DFT results

## Cu2ZrTe3 in C2/m, (100) facet
r2SCAN+rVV10 results
γ_surf: 0.4 J/m²

## Be2SnSiSb4 in I-4, (112) facet
DFT-r2SCAN results
remark: may be polar
γ_surf: 0.7 J/m²

## NaAlTi3O8 in Cm, (001) facet
DFT-r2SCAN results
γ_surf: 0.8 J/m²

## AgBSe2 in I-42d, (110) facet
DFT-r2SCAN results
γ_surf: 0.2 J/m²